DFT results

the Te–W pair (neutral atoms, isolated) (putative electronic ground state) was studied in scalar-relativistic r²SCAN, where its energy of the next electron configuration found above the lowest (2 Å apart) equals 0.10 eV, its energy of the next electron configuration found above the lowest (2.2 Å apart) equals 0.36 eV and its energy of the next electron configuration found above the lowest (2.4 Å apart) equals 0.63 eV. the Be–Pb pair (neutral atoms, isolated) (putative electronic ground state) was studied in scalar-relativistic r²SCAN, where its energy of the next electron configuration found above the lowest (1.2 Å apart) equals 0.31 eV, its energy of the next electron configuration found above the lowest (1.3 Å apart) equals 0.18 eV, its energy of the next electron configuration found above the lowest (1.4 Å apart) equals 0.04 eV, its energy of the next electron configuration found above the lowest (1.5 Å apart) equals 0.31 eV, its energy of the next electron configuration found above the lowest (1.6 Å apart) equals 0.59 eV and its energy of the next electron configuration found above the lowest (2 Å apart) equals 0.99 eV. Within scalar-relativistic r²SCAN, the Be–Ar pair (neutral atoms, isolated) (putative electronic ground state) is found to have an energy of the next electron configuration found above the lowest (1.3 Å apart) of 0.80 eV, an energy of the next electron configuration found above the lowest (1.4 Å apart) of 0.71 eV, an energy of the next electron configuration found above the lowest (1.5 Å apart) of 0.67 eV, an energy of the next electron configuration found above the lowest (1.6 Å apart) of 0.69 eV and an energy of the next electron configuration found above the lowest (1.8 Å apart) of 0.83 eV. the Zr–Pt pair (neutral atoms, isolated) (putative electronic ground state) was studied in scalar-relativistic r²SCAN, where its energy of the next electron configuration found above the lowest (0.8 Å apart) equals 0.88 eV, its energy of the next electron configuration found above the lowest (0.9 Å apart) equals 0.92 eV, its energy of the next electron configuration found above the lowest (1 Å apart) equals 0.81 eV, its energy of the next electron configuration found above the lowest (1.1 Å apart) equals 0.61 eV, its energy of the next electron configuration found above the lowest (1.2 Å apart) equals 0.32 eV and its energy of the next electron configuration found above the lowest (1.3 Å apart) equals 0.02 eV. an isolated pair of neutral Ge and Hf atoms (lowest electronic state found) was studied in scalar-relativistic r²SCAN, where its energy of the next electron configuration found above the lowest (0.35 Å apart) equals 0.35 eV, its energy of the next electron configuration found above the lowest (0.6 Å apart) equals 0.08 eV, its energy of the next electron configuration found above the lowest (0.7 Å apart) equals 0.04 eV, its energy of the next electron configuration found above the lowest (0.8 Å apart) equals 0.81 eV, its energy of the next electron configuration found above the lowest (0.9 Å apart) equals 0.74 eV and its energy of the next electron configuration found above the lowest (1 Å apart) equals 0.39 eV. Within scalar-relativistic r²SCAN, the N–Sc pair (neutral atoms, isolated) (putative electronic ground state) (remark: the basis may hold a barely bound electron too tightly) is found to have an energy of the next electron configuration found above the lowest (0.5 Å apart) of 0.19 eV. the H–Y pair (neutral atoms, isolated) (putative electronic ground state) was studied in scalar-relativistic r²SCAN, where its energy of the next electron configuration found above the lowest (0.25 Å apart) equals 0.14 eV, its energy of the next electron configuration found above the lowest (0.3 Å apart) equals 0.12 eV, its energy of the next electron configuration found above the lowest (0.35 Å apart) equals 0.06 eV, its energy of the next electron configuration found above the lowest (0.4 Å apart) equals 0.35 eV, its energy of the next electron configuration found above the lowest (0.45 Å apart) equals 0.33 eV and its energy of the next electron configuration found above the lowest (0.5 Å apart) equals 0.10 eV. Within scalar-relativistic r²SCAN, the Ni–Sn pair (neutral atoms, isolated) (putative electronic ground state) is found to have an energy of the next electron configuration found above the lowest (1.3 Å apart) of 0.14 eV, an energy of the next electron configuration found above the lowest (1.4 Å apart) of 0.42 eV, an energy of the next electron configuration found above the lowest (1.5 Å apart) of 0.08 eV, an energy of the next electron configuration found above the lowest (1.6 Å apart) of 0.40 eV, an energy of the next electron configuration found above the lowest (1.8 Å apart) of 0.73 eV and an energy of the next electron configuration found above the lowest (2 Å apart) of 0.57 eV.